Simulation summary

thermal atomic layer deposition of Mo on Mo(110) using Mo(CH2CHCH2)4, O2 and CH3OH, pulsed in that order, doses: 10 Pa for 2 s then 100 Pa for 10 s then 100 Pa for 10 s, with 5 s purges by a mean-field microkinetic model on r2SCAN+rVV10//rev-vdW-DF2 (worse than guessing on published processes) (remark: this model missed its lab check; the precursor already loosens a ligand as it lands; the model has no sink for the precursor's carbon, so any that stays limits growth; saturation is unsure, as dense layers rebuild the surface; no growth of Mo; that may be false, as this functional puts deposition too far uphill; not yet steady) => net growth per cycle of molybdenum at a deposition temperature of 300 °C 0.038 atoms/nm²